Relaxed structures from a DFT study of Mg on In's site next to Se on P's site in InP (F-43m)

They can include metastable forms and reference structures, such as a clean host or a free molecule. Learned potentials proposed many of the starting structures, and made any amorphous part.

A periodic cell (In127MgP127Se), relaxed in HSE06:
256
Lattice="-11.8044 11.8044 11.8044 11.8044 -11.8044 11.8044 11.8044 11.8044 -11.8044" pbc="T T T"
Mg 11.759 11.759 -11.759
In 11.829 8.868 -8.868
In 8.868 11.829 -8.868
P 7.379 7.379 -7.379
P 13.278 7.375 -7.375
P 10.33 10.33 -7.389
P 7.375 13.278 -7.375
In 5.906 5.906 -5.906
In 11.806 5.903 -5.903
In 14.755 8.849 -5.903
In 8.86 8.86 -5.911
In 5.903 11.806 -5.902
In 11.801 11.8 -5.909
In 8.85 14.755 -5.903
P 7.38 4.429 -4.429
P 13.279 4.426 -4.426
P 19.181 4.425 -4.425
P 4.429 7.38 -4.429
P 10.328 7.379 -4.43
P 7.38 10.328 -4.43
P 4.426 13.279 -4.425
P 4.425 19.181 -4.424
In 8.858 5.905 -2.953
In 14.755 5.9 -2.951
In 5.905 8.858 -2.953
In 11.805 8.853 -2.954
In 8.853 11.805 -2.954
In 5.9 14.755 -2.951
In 5.92 2.949 -2.949
In 11.807 2.95 -2.95
In 17.708 2.946 -2.945
In 2.949 5.92 -2.949
In 2.95 11.807 -2.95
In 2.946 17.708 -2.945
Se 1.486 1.486 -1.486
P 7.386 1.474 -1.474
P 13.281 1.475 -1.475
P 19.184 1.474 -1.474
P 4.442 4.442 -1.487
P 10.33 4.427 -1.476
P 16.23 4.426 -1.476
P 1.474 7.386 -1.474
P 7.383 7.383 -1.478
P 13.279 7.378 -1.476
P 4.427 10.33 -1.476
P 10.33 10.33 -1.477
P 1.475 13.281 -1.475
P 7.378 13.279 -1.477
P 4.426 16.23 -1.476
P 1.475 19.183 -1.474
In 5.911 0.002 -0.002
In 11.807 0 0
In 17.714 -0.004 0.004
In 14.758 2.949 0.002
In 20.654 2.925 0.036
In 8.859 2.954 0.003
In 0.002 5.911 -0.002
In 5.916 5.916 0.005
In 11.806 5.903 0.001
In 17.701 5.902 0.002
In 2.954 8.859 0.003
In 8.857 8.857 0.001
In 0 11.806 0
In 5.903 11.806 0
In 2.949 14.758 0.002
In -0.004 17.713 0.004
In 5.902 17.701 0.002
In 2.925 20.654 0.037
In 3.038 3.037 0.088
P 1.467 -1.46 1.46
P 7.376 -1.478 1.478
P 13.282 -1.475 1.475
P 19.193 -1.475 1.475
P -1.461 1.467 1.461
P 4.431 1.455 1.494
P 10.33 1.473 1.476
P 16.233 1.475 1.476
P 1.455 4.431 1.494
P 7.377 4.425 1.477
P 13.28 4.425 1.475
P 19.174 4.432 1.476
P -1.478 7.375 1.478
P 4.425 7.377 1.477
P 10.328 7.377 1.476
P 1.473 10.329 1.476
P 7.377 10.328 1.476
P 13.278 10.328 1.475
P -1.475 13.282 1.475
P 4.425 13.28 1.475
P 10.328 13.278 1.475
P 1.475 16.233 1.476
P -1.474 19.193 1.475
P 4.432 19.174 1.476
In 11.804 -2.947 2.947
In 17.716 -2.945 2.945
In -2.947 11.804 2.947
In -2.945 17.716 2.945
In 5.897 -2.954 2.954
In 2.925 -0.036 2.955
In 8.853 -0.001 2.951
In 14.759 0.001 2.951
In -0.036 2.925 2.955
In 5.907 2.949 2.961
In 11.806 2.949 2.951
In 17.708 2.951 2.955
In -2.954 5.897 2.955
In 2.949 5.907 2.961
In 8.854 5.902 2.953
In 14.756 5.9 2.95
In -0.001 8.853 2.951
In 5.902 8.854 2.953
In 11.803 8.853 2.952
In 2.949 11.806 2.951
In 8.853 11.803 2.952
In 0.001 14.758 2.951
In 5.9 14.756 2.95
In 2.951 17.708 2.955
P 7.378 -4.428 4.428
P 13.283 -4.422 4.422
P 4.432 -1.476 4.435
P 10.329 -1.476 4.427
P 16.234 -1.476 4.425
P 1.474 1.474 4.425
P 7.38 1.472 4.431
P 13.281 1.475 4.427
P -1.476 4.432 4.435
P 4.425 4.425 4.428
P 10.329 4.423 4.424
P 16.229 4.427 4.428
P -4.428 7.378 4.428
P 1.472 7.38 4.431
P 7.376 7.376 4.426
P 13.277 7.374 4.424
P -1.476 10.329 4.428
P 4.423 10.329 4.424
P 10.327 10.327 4.429
P -4.421 13.283 4.422
P 1.475 13.281 4.427
P 7.374 13.276 4.424
P -1.476 16.234 4.425
P 4.427 16.229 4.428
In 5.901 -5.903 5.903
In 11.799 -5.888 5.888
In 8.851 -2.951 5.902
In 14.757 -2.946 5.9
In 5.902 -0.002 5.908
In 11.804 0.002 5.902
In 2.946 2.946 5.901
In 8.854 2.951 5.905
In 14.755 2.951 5.904
In -5.903 5.901 5.903
In -0.002 5.902 5.908
In 5.901 5.901 5.903
In 11.803 5.897 5.902
In 8.85 8.85 5.908
In 14.754 8.843 5.897
In -2.951 8.851 5.902
In 2.951 8.854 5.905
In -5.888 11.799 5.888
In 0.002 11.804 5.902
In 5.897 11.803 5.902
In -2.946 14.757 5.9
In 2.951 14.755 5.904
In 8.844 14.754 5.897
P 13.292 -7.362 7.362
P 4.427 -4.428 7.38
P 10.327 -4.427 7.38
P 1.475 -1.476 7.375
P 7.38 -1.476 7.381
P 13.28 -1.474 7.377
P -1.476 1.475 7.375
P 4.426 1.476 7.379
P 10.33 1.475 7.379
P -4.428 4.427 7.38
P 1.476 4.426 7.379
P 7.376 4.425 7.378
P 13.28 4.426 7.379
P -1.476 7.38 7.382
P 4.425 7.376 7.378
P 10.328 7.369 7.372
P -4.427 10.327 7.38
P 1.476 10.33 7.379
P 7.369 10.328 7.372
P 13.259 10.31 7.374
P -7.362 13.292 7.363
P -1.474 13.28 7.377
P 4.426 13.28 7.379
P 10.31 13.259 7.374
In 11.717 -8.767 8.767
In -8.767 11.717 8.767
In 8.843 -5.897 8.855
In 5.9 -2.95 8.853
In 11.801 -2.945 8.85
In 2.949 -0.002 8.851
In 8.854 0.002 8.855
In -0.002 2.949 8.851
In 5.9 2.951 8.854
In 11.803 2.954 8.856
In -2.95 5.9 8.853
In 2.951 5.9 8.854
In 8.849 5.903 8.854
In -5.897 8.843 8.855
In 5.903 8.849 8.854
In 11.768 8.849 8.879
In 0.002 8.853 8.855
In -2.945 11.801 8.851
In 2.954 11.803 8.856
In 8.849 11.768 8.879
P 10.31 -7.374 10.35
P 7.373 -4.424 10.332
P 4.425 -1.475 10.329
P 10.328 -1.475 10.331
P 1.475 1.475 10.328
P 7.378 1.477 10.33
P -1.475 4.425 10.329
P 4.426 4.426 10.33
P 10.328 4.429 10.33
P -4.424 7.373 10.332
P 1.477 7.378 10.33
P 7.375 7.375 10.331
P -7.374 10.31 10.35
P -1.475 10.328 10.331
P 4.429 10.328 10.33
P 10.343 10.343 10.337
In 2.949 -2.951 11.803
In 8.853 -2.951 11.806
In 0 0 11.802
In 5.903 0 11.803
In -2.951 2.949 11.803
In 2.95 2.95 11.802
In 8.853 2.954 11.804
In 0 5.903 11.803
In 5.903 5.902 11.803
In -2.951 8.853 11.806
In 2.954 8.853 11.804
In 8.868 8.868 11.78
P 4.423 -4.424 13.28
P 7.377 -1.476 13.281
P 4.427 1.476 13.279
P -4.424 4.423 13.28
P 1.476 4.427 13.279
P 7.38 4.43 13.28
P -1.476 7.377 13.281
P 4.43 7.379 13.28
In 2.954 -0.003 14.75
In -0.003 2.954 14.75
In 5.902 -2.953 14.755
In 5.905 2.953 14.751
In -2.953 5.902 14.755
In 2.953 5.905 14.751
P 4.425 -1.477 16.232
P 1.474 1.474 16.223
P -1.477 4.425 16.232
P 4.429 4.429 16.229
In 0.002 0.002 17.699
In 2.949 2.949 17.689

A periodic cell (In127MgP127Se), relaxed in DD-r2SCAN (10.3% exact exchange):
256
Lattice="-11.784 11.784 11.784 11.784 -11.784 11.784 11.784 11.784 -11.784" pbc="T T T"
Mg 11.744 11.744 -11.744
In 11.808 8.854 -8.853
In 8.853 11.809 -8.853
P 7.366 7.367 -7.366
P 13.254 7.363 -7.363
P 10.311 10.312 -7.376
P 7.362 13.255 -7.363
In 5.895 5.896 -5.895
In 11.785 5.893 -5.892
In 17.674 5.891 -5.891
In 8.844 8.844 -5.901
In 14.729 8.834 -5.893
In 5.892 11.785 -5.892
In 11.78 11.78 -5.899
In 8.834 14.729 -5.893
In 5.89 17.675 -5.891
P 7.367 4.421 -4.421
P 13.255 4.418 -4.418
P 19.147 4.417 -4.417
P 4.42 7.367 -4.421
P 10.31 7.367 -4.422
P 7.366 10.31 -4.422
P 4.417 13.256 -4.418
P 4.416 19.148 -4.417
In 5.909 2.944 -2.944
In 11.786 2.945 -2.945
In 17.677 2.94 -2.94
In 2.943 5.91 -2.944
In 8.842 5.895 -2.948
In 14.729 5.89 -2.945
In 5.894 8.843 -2.948
In 11.784 8.838 -2.949
In 2.944 11.786 -2.945
In 8.837 11.785 -2.949
In 5.89 14.73 -2.945
In 2.94 17.677 -2.94
Se 1.484 1.485 -1.485
P 7.372 1.472 -1.471
P 13.258 1.472 -1.472
P 19.15 1.472 -1.472
P 4.434 4.434 -1.485
P 10.312 4.42 -1.473
P 16.201 4.418 -1.473
P 1.471 7.373 -1.471
P 7.37 7.37 -1.476
P 13.256 7.365 -1.474
P 4.419 10.312 -1.473
P 10.311 10.312 -1.475
P 1.472 13.258 -1.472
P 7.364 13.256 -1.474
P 4.417 16.202 -1.473
P 1.471 19.15 -1.472
In 5.9 0.002 -0.001
In 11.786 0 0
In 17.682 -0.004 0.004
In 8.843 2.949 0.004
In 14.732 2.944 0.002
In 20.618 2.92 0.037
In 0.001 5.9 -0.001
In 5.906 5.906 0.005
In 11.785 5.892 0.001
In 17.67 5.892 0.002
In 2.948 8.844 0.004
In 8.841 8.842 0.001
In 14.727 8.838 -0.001
In -0.001 11.786 0
In 5.892 11.786 0.001
In 2.943 14.733 0.002
In 8.838 14.728 -0.001
In -0.004 17.683 0.004
In 5.891 17.67 0.002
In 2.919 20.618 0.037
In 3.032 3.033 0.088
P 1.464 -1.457 1.457
P 7.362 -1.475 1.476
P 13.258 -1.472 1.472
P 19.159 -1.472 1.472
P -1.457 1.464 1.457
P 4.422 1.452 1.492
P 10.311 1.471 1.474
P 16.205 1.472 1.474
P 1.451 4.422 1.492
P 7.363 4.417 1.475
P 13.256 4.417 1.473
P 19.14 4.425 1.474
P -1.476 7.363 1.476
P 4.416 7.364 1.475
P 10.31 7.364 1.473
P 1.47 10.312 1.474
P 7.363 10.31 1.473
P 13.254 10.31 1.473
P -1.473 13.259 1.472
P 4.417 13.257 1.473
P 10.31 13.255 1.473
P 1.472 16.205 1.474
P 4.424 19.14 1.474
P -1.472 19.16 1.472
In 5.886 -2.949 2.95
In 11.783 -2.942 2.942
In 17.685 -2.94 2.94
In 8.837 -0.002 2.947
In 14.733 0.001 2.946
In 11.785 2.944 2.946
In -2.95 5.886 2.95
In 8.838 5.892 2.948
In 14.73 5.89 2.946
In -0.002 8.838 2.947
In 5.891 8.838 2.948
In 11.782 8.838 2.947
In -2.943 11.783 2.942
In 2.943 11.786 2.946
In 8.837 11.782 2.947
In 0 14.733 2.946
In 5.889 14.73 2.946
In -2.94 17.686 2.94
In 2.919 -0.037 2.95
In -0.038 2.92 2.95
In 5.896 2.944 2.956
In 17.677 2.945 2.95
In 2.943 5.897 2.956
In 2.945 17.677 2.95
P 7.365 -4.42 4.421
P 13.26 -4.414 4.414
P 4.424 -1.474 4.428
P 10.31 -1.474 4.42
P 16.206 -1.474 4.417
P 1.471 1.472 4.418
P 7.367 1.469 4.424
P 13.257 1.472 4.419
P -1.474 4.425 4.428
P 4.416 4.417 4.42
P 10.31 4.415 4.417
P 16.201 4.419 4.421
P -4.421 7.365 4.421
P 1.469 7.367 4.424
P 7.363 7.364 4.419
P 13.253 7.361 4.417
P -1.474 10.311 4.42
P 4.414 10.311 4.417
P 10.308 10.309 4.422
P -4.414 13.26 4.414
P 1.471 13.258 4.419
P 7.36 13.253 4.417
P -1.474 16.206 4.417
P 4.418 16.201 4.421
In 11.778 -5.878 5.878
In 8.835 -2.946 5.893
In 14.731 -2.941 5.89
In 5.891 -0.002 5.898
In 11.783 0.002 5.892
In 2.94 2.94 5.891
In 8.838 2.946 5.895
In 14.729 2.946 5.894
In -0.002 5.892 5.898
In 5.89 5.891 5.893
In 11.782 5.886 5.892
In -2.946 8.836 5.893
In 2.946 8.839 5.895
In 8.834 8.835 5.898
In 14.727 8.828 5.888
In -5.878 11.779 5.878
In 0.001 11.784 5.892
In 5.886 11.782 5.892
In -2.942 14.732 5.89
In 2.945 14.73 5.894
In 8.828 14.728 5.888
P 13.269 -7.35 7.35
P -7.35 13.269 7.35
P 4.418 -4.421 7.367
P 10.309 -4.42 7.367
P 1.472 -1.474 7.363
P 7.367 -1.473 7.369
P 13.257 -1.472 7.365
P -1.474 1.472 7.363
P 4.417 1.473 7.366
P 10.311 1.473 7.367
P -4.421 4.419 7.367
P 1.473 4.418 7.366
P 7.363 4.417 7.365
P 13.257 4.418 7.366
P -1.474 7.367 7.369
P 4.416 7.363 7.365
P 10.31 7.356 7.359
P -4.421 10.309 7.367
P 1.472 10.312 7.367
P 7.356 10.31 7.359
P 13.235 10.292 7.362
P 10.292 13.236 7.362
P -1.473 13.257 7.365
P 4.417 13.257 7.366
In 11.696 -8.751 8.751
In 8.828 -5.887 8.84
In 5.889 -2.945 8.838
In 11.78 -2.94 8.836
In 2.943 -0.002 8.836
In 8.838 0.002 8.84
In -0.002 2.944 8.836
In 5.89 2.946 8.839
In 11.782 2.949 8.84
In -2.946 5.89 8.838
In 2.945 5.89 8.839
In 8.834 5.893 8.839
In -5.888 8.828 8.84
In 0.001 8.838 8.84
In 5.893 8.834 8.839
In -8.752 11.696 8.751
In -2.941 11.781 8.836
In 2.948 11.782 8.841
In 11.746 8.834 8.864
In 8.834 11.747 8.864
P 10.292 -7.362 10.332
P 7.36 -4.417 10.315
P 4.417 -1.472 10.311
P 10.31 -1.473 10.314
P 1.472 1.472 10.31
P 7.364 1.474 10.312
P -1.473 4.417 10.311
P 4.417 4.418 10.313
P 10.31 4.421 10.312
P -4.417 7.361 10.315
P 1.473 7.365 10.312
P 7.362 7.363 10.313
P -7.362 10.292 10.332
P -1.473 10.31 10.314
P 4.421 10.31 10.312
P 10.327 10.327 10.32
In 8.837 -2.946 11.786
In -0.001 0 11.782
In 5.892 0 11.782
In 2.944 2.945 11.782
In 8.838 2.949 11.784
In -0.001 5.892 11.782
In 5.892 5.893 11.783
In -2.947 8.838 11.786
In 2.949 8.838 11.784
In 8.853 8.854 11.759
P 4.414 -4.417 13.258
P 7.363 -1.473 13.258
P 4.419 1.473 13.256
P -4.417 4.415 13.258
P 1.473 4.42 13.256
P 7.366 4.422 13.258
P -1.474 7.364 13.258
P 4.421 7.367 13.258
In 5.891 -2.948 14.73
In 2.948 -0.003 14.725
In -0.004 2.949 14.725
In 5.894 2.948 14.725
In -2.949 5.892 14.73
In 2.947 5.895 14.725
P 4.416 -1.475 16.204
P 1.471 1.472 16.195
P -1.475 4.417 16.204
P 4.421 4.421 16.201
In 0.001 0.002 17.668
In 2.943 2.944 17.658

A periodic cell (In127MgP127Se), relaxed in r2SCAN:
256
Lattice="-11.8135 11.8135 11.8135 11.8135 -11.8135 11.8135 11.8135 11.8135 -11.8135" pbc="T T T"
Mg 11.775 11.775 -11.775
In 11.838 8.876 -8.876
In 8.876 11.839 -8.876
P 7.385 7.385 -7.385
P 13.287 7.382 -7.381
P 10.337 10.338 -7.395
P 7.381 13.288 -7.381
In 5.91 5.911 -5.91
In 11.814 5.907 -5.907
In 17.719 5.906 -5.905
In 8.866 8.867 -5.916
In 14.765 8.856 -5.908
In 5.907 11.815 -5.907
In 11.809 11.81 -5.914
In 8.856 14.766 -5.908
In 5.905 17.719 -5.905
P 7.385 4.432 -4.432
P 13.288 4.429 -4.429
P 19.195 4.428 -4.428
P 4.432 7.386 -4.432
P 10.336 7.385 -4.433
P 16.243 7.382 -4.428
P 7.385 10.336 -4.433
P 4.429 13.289 -4.429
P 7.381 16.244 -4.428
P 4.427 19.196 -4.428
In 5.924 2.951 -2.951
In 11.815 2.952 -2.952
In 2.951 5.925 -2.951
In 8.865 5.909 -2.955
In 14.766 5.905 -2.953
In 5.909 8.865 -2.955
In 11.814 8.86 -2.956
In 2.952 11.816 -2.952
In 8.86 11.814 -2.956
In 5.904 14.767 -2.953
In 17.721 2.948 -2.947
In 2.947 17.722 -2.947
Se 1.487 1.488 -1.487
P 7.391 1.475 -1.475
P 13.291 1.476 -1.476
P 19.198 1.475 -1.475
P 4.445 4.446 -1.489
P 10.337 4.431 -1.477
P 16.242 4.429 -1.477
P 1.475 7.392 -1.475
P 7.388 7.389 -1.48
P 13.289 7.383 -1.478
P 4.43 10.338 -1.477
P 10.337 10.338 -1.478
P 1.475 13.292 -1.476
P 7.383 13.289 -1.478
P 4.428 16.243 -1.477
P 1.475 19.199 -1.475
In 5.914 0.002 -0.002
In 11.815 0 0
In 17.727 -0.004 0.004
In 20.67 2.927 0.038
In 8.865 2.956 0.004
In 14.769 2.951 0.002
In 0.001 5.915 -0.002
In 5.921 5.921 0.005
In 11.815 5.907 0.001
In 17.714 5.907 0.002
In 2.956 8.866 0.004
In 8.863 8.864 0.001
In 14.764 8.86 -0.001
In -0.001 11.816 0
In 5.907 11.815 0.001
In 2.95 14.77 0.002
In 8.86 14.765 -0.001
In -0.004 17.727 0.004
In 5.906 17.715 0.002
In 2.926 20.67 0.038
In 3.04 3.041 0.089
P 1.465 -1.459 1.459
P 7.38 -1.479 1.479
P 13.292 -1.476 1.476
P 19.208 -1.475 1.476
P -1.459 1.466 1.459
P 4.433 1.455 1.496
P 10.337 1.474 1.478
P 16.245 1.476 1.478
P 1.454 4.434 1.496
P 7.382 4.428 1.479
P 13.29 4.428 1.476
P 19.188 4.436 1.478
P -1.48 7.381 1.479
P 4.427 7.383 1.479
P 10.335 7.383 1.477
P 16.239 7.386 1.477
P 1.474 10.337 1.478
P 7.382 10.336 1.477
P 13.287 10.336 1.476
P -1.476 13.292 1.476
P 4.428 13.29 1.476
P 10.335 13.288 1.476
P 1.475 16.246 1.478
P -1.476 19.209 1.476
P 4.435 19.188 1.478
In 11.812 -2.95 2.95
In 17.73 -2.947 2.947
In -2.95 11.813 2.95
In -2.947 17.73 2.947
In 5.9 -2.957 2.957
In 2.926 -0.038 2.957
In 8.859 -0.002 2.954
In 14.769 0.001 2.954
In -0.038 2.927 2.957
In 5.911 2.951 2.963
In 11.814 2.951 2.954
In 17.721 2.953 2.958
In -2.957 5.901 2.957
In 2.951 5.911 2.963
In 8.86 5.907 2.956
In 14.767 5.904 2.953
In -0.002 8.86 2.954
In 5.906 8.861 2.956
In 11.811 8.86 2.954
In 2.951 11.815 2.954
In 8.859 11.812 2.954
In 0 14.77 2.954
In 5.904 14.767 2.953
In 2.952 17.722 2.958
P 7.383 -4.431 4.432
P 13.293 -4.425 4.425
P 4.435 -1.477 4.439
P 10.336 -1.477 4.431
P 16.246 -1.477 4.428
P 1.475 1.475 4.429
P 7.385 1.473 4.435
P 13.291 1.476 4.43
P -1.478 4.436 4.439
P 4.427 4.428 4.432
P 10.336 4.426 4.428
P 16.241 4.43 4.432
P -4.432 7.384 4.432
P 1.473 7.386 4.435
P 7.381 7.382 4.43
P 13.286 7.379 4.428
P -1.478 10.337 4.431
P 4.426 10.337 4.428
P 10.334 10.334 4.433
P -4.425 13.293 4.425
P 1.475 13.291 4.43
P 7.378 13.287 4.428
P -1.478 16.247 4.428
P 4.429 16.242 4.432
In 11.808 -5.892 5.893
In 8.857 -2.953 5.907
In 14.768 -2.948 5.904
In 5.906 -0.002 5.913
In 11.812 0.002 5.907
In 2.947 2.948 5.905
In 8.86 2.954 5.91
In 14.766 2.953 5.909
In -0.002 5.907 5.913
In 5.905 5.906 5.908
In 11.811 5.901 5.907
In -2.954 8.858 5.907
In 2.953 8.861 5.91
In 8.856 8.857 5.913
In 14.764 8.85 5.902
In -5.893 11.808 5.893
In 0.001 11.813 5.907
In 5.901 11.812 5.907
In -2.949 14.769 5.904
In 2.952 14.766 5.909
In 8.85 14.765 5.902
P 13.302 -7.368 7.368
P 10.335 -4.431 7.386
P 1.475 -1.477 7.381
P 7.385 -1.477 7.388
P 13.29 -1.475 7.383
P -1.478 1.476 7.381
P 4.428 1.477 7.385
P 10.337 1.477 7.385
P 1.476 4.429 7.385
P 7.381 4.428 7.384
P 13.29 4.429 7.385
P -1.478 7.386 7.388
P 4.428 7.382 7.384
P 10.336 7.375 7.378
P -4.432 10.335 7.386
P 1.476 10.337 7.385
P 7.374 10.336 7.378
P 13.268 10.318 7.38
P -7.368 13.303 7.368
P -1.476 13.291 7.383
P 4.429 13.29 7.385
P 10.317 13.268 7.38
In 11.724 -8.773 8.773
In -8.773 11.725 8.773
In 8.85 -5.902 8.863
In 5.904 -2.953 8.86
In 11.809 -2.948 8.858
In 2.95 -0.002 8.858
In 8.86 0.002 8.863
In -0.002 2.951 8.858
In 5.904 2.953 8.861
In 11.811 2.956 8.863
In -2.953 5.904 8.86
In 2.952 5.905 8.861
In 8.856 5.908 8.861
In -5.903 8.85 8.863
In 0.001 8.86 8.862
In 5.907 8.856 8.861
In 11.775 8.857 8.887
In -2.948 11.81 8.858
In 2.956 11.812 8.863
In 8.856 11.776 8.887
P 7.378 -4.428 10.341
P 4.428 -1.476 10.337
P 10.335 -1.476 10.339
P 1.475 1.476 10.336
P 7.383 1.478 10.338
P -1.477 4.428 10.337
P 4.429 4.429 10.338
P 10.336 4.433 10.338
P -4.428 7.379 10.341
P 1.477 7.383 10.338
P 7.381 7.382 10.339
P -1.477 10.336 10.339
P 4.432 10.336 10.338
P 10.355 10.355 10.348
P 10.317 -7.38 10.359
P -7.381 10.318 10.359
In 8.859 -2.954 11.815
In -0.001 0 11.812
In 5.907 0 11.812
In 2.952 2.952 11.811
In 8.86 2.956 11.813
In -0.001 5.907 11.812
In 5.907 5.907 11.812
In -2.955 8.86 11.815
In 2.956 8.86 11.813
In 8.876 8.876 11.788
P 7.382 -1.477 13.291
P 4.43 1.477 13.289
P -4.428 4.426 13.291
P 1.476 4.431 13.289
P 7.385 4.433 13.291
P -1.478 7.383 13.291
P 4.433 7.385 13.291
In 5.906 -2.956 14.767
In 2.956 -0.003 14.761
In -0.004 2.956 14.761
In 5.909 2.955 14.762
In -2.956 5.907 14.767
In 2.955 5.909 14.762
P 4.427 -1.478 16.245
P 1.475 1.475 16.236
P -1.479 4.428 16.245
P 4.432 4.432 16.241
In 0.001 0.002 17.712
In 2.951 2.951 17.702
